{"compound": "Si-terminated hexagonal MoSi2(10-11) with adsorbed Mo(C6H6)", "method": "rev-vdW-DF2", "minimum bond length from adsorbed-species molybdenum to surface silicon [Å]": 2.48, "minimum Mo-Mo bond length between adsorbate and surface [Å]": 3.02, "longest Mo-C bond length in the adsorbate [Å]": 2.35, "d_max(C-C) within the adsorbate [Å]": 1.43}